DFT results

Within ωB97M-V//r2SCAN+rVV10, Mo(CO)6 adsorbed on α-cristobalite SiO2(101) with a mixed termination of 2.4 trimethylsiloxy and 2.4 OH nm⁻² (undissociated, 0.61 molecules/nm²) (remark: not checked against measurements; one of several forms of this termination) is found to have an E<sub>ads</sub> (negative for stable adsorption) of -0.54 eV. Al(CH<sub>2</sub>CHCH<sub>2</sub>)(N(CH<sub>3</sub>)<sub>2</sub>)2/RhAl(110) (Al/Rh-terminated) was studied in r2SCAN+rVV10//rev-vdW-DF2 (remark: the same calculation in rev-vdW-DF2 missed its lab check), where its adsorption energy (negative values indicate binding) equals -3.49 eV and its reaction energy to form it from solid aluminum and gaseous CH<sub>4</sub>, NH<sub>3</sub> and H<sub>2</sub> equals 4.08 eV. Cl2 adsorbed on chlorinated rutile TiO2(110), with 2.6 terminal Cl and 2.6 bridging Cl per nm² (coverage 0.87 per nm², intact) was studied in ωB97M-V//r2SCAN+rVV10 (remark: not checked against measurements; depends on the slab's thickness), where its E<sub>ads</sub> (negative for stable adsorption) equals -0.71 eV. WO<sub>2</sub>Cl<sub>2</sub> adsorbed on the Si-terminated (112) surface of tetragonal WSi<sub>2</sub> was studied in optB88-vdW//rev-vdW-DF2 (remark: the same calculation in rev-vdW-DF2 missed its lab check), where its adsorption energy (negative values indicate binding) equals -2.98 eV and its reaction energy to form it from solid tungsten and gaseous HCl, H<sub>2</sub>O and H<sub>2</sub> equals -4.13 eV. adsorbed CH<sub>3</sub>CHCH<sub>2</sub> on Rh(111) was studied in rev-vdW-DF2 (remark: this method missed its lab check), where its adsorption energy (negative values indicate binding) equals -1.27 eV and its energy of formation from CH<sub>4</sub>(g) and H<sub>2</sub>(g) equals 1.56 eV. Within rev-vdW-DF2, the C(CH<sub>2</sub>CH<sub>3</sub>)CH<sub>2</sub>CH<sub>2</sub>CH<sub>2</sub>CH ring adsorbed on Ir(211) (remark: this method missed its lab check) is found to have an adsorption energy (negative values indicate binding) of -2.35 eV and an energy of formation from CH<sub>4</sub>(g) and H<sub>2</sub>(g) of 3.53 eV. Within HSE06-D3//r2SCAN+rVV10, HCHO(ads) on a-HfO<sub>2</sub>, OH site density 6.7 /nm² (molecular adsorption, coverage 0.84 nm⁻²) (remark: not checked against measurements; one small patch, and a learned potential made the glass; at best metastable, as a reacted form is lower in r2SCAN+rVV10; a bond of the surface opens) is found to have an E<sub>ads</sub> (negative for stable adsorption) of -0.92 eV. Within CCSD(T)-corrected RPA+rSE//r2SCAN+rVV10, HCl on C(111):H (diamond, one H per topmost C) (molecular adsorption, coverage 1.14 nm⁻²) (remark: not checked against measurements) is found to have an E<sub>ads</sub> (negative for stable adsorption) of -0.11 eV.